Ti2NbPt (P42/mmc); r²SCAN; unsigned on-site spin magnetic moment (Ti, w/ SOC) 0.28 Bohr magnetons
La3Zn2Sn (P-3m1); r²SCAN; Sn 5s electron count per atom (filled states) 1.4; Sn 5s-band center vs. EF (occupied states) -7.24 eV; Sn 5p electron count per atom (filled states) 2.9; Sn 5p-band center vs. EF (occupied states) -1.83 eV
Ba2MnSe3 (Cmcm); r2SCAN+rVV10; E_f -1.86 eV per atom
Ba3PdAs4 (Immm); r2SCAN+rVV10; nearest-neighbour As–As distance 2.51 Å; nearest-neighbour bond length d(Pd–As) 2.51 Å; nearest-neighbour bond length d(Ba–As) 3.28 Å